Simulation summary

When V-phase Nb4Ni4Si7(301) (spin polarization neglected) is calculated with r²SCAN, the surface energy γ is 2.08 J/m².

We ran r2SCAN+D4 on AuGeTe (space group P-3m1) and found that its volumetric mass density is 7.83 g cm⁻³, its energy above the lowest-energy combination of other phases is 207 meV per atom and its density of states at the Fermi level is 0.18 per eV per atom.

When K2Hg2NiBr8 (space group C2/m, #12) is calculated with HSE, the calculated energy gap is 2.89 eV.

We ran GGA-PBEsol on Ti4BeN2 (space group Cmcm) and found that its magnetic moment is 0.00 Bohr magnetons per atom.